low-density amorphous structure of InGaZnO4 at 5.24 grams per cubic centimetre, O atom (neighbours Ga at 1.89 Å (which has 4 O), Ga at 1.91 Å (5 O), Zn at 2.04 Å (4 O), In at 2.42 Å (5 O)), defect-free, quenched sample 2 by r2SCAN ΔSCF (remark: not checked against measurements; a learned potential made the glass) => O 1s core-level binding energy shift relative to the O average in the defect-free film 0.71 eV